Simulation summary

When Ti(OiPr)4 adsorbed on bare cubic TaN(100), distorted (coverage 0.65 per nm², intact) is calculated with r²SCAN+rVV10 (remark: the thin slab distorts; the surface is metastable, as it has a lower form), the shortest interfacial O-Ta bond, adsorbate O to substrate Ta is 2.08 Å, the shortest interfacial Ti-N bond, adsorbate Ti to substrate N is 2.00 Å, the largest change in Ti-O bond length on adsorption is 0.317 Å and the largest change in C-O bond length on adsorption is 0.025 Å.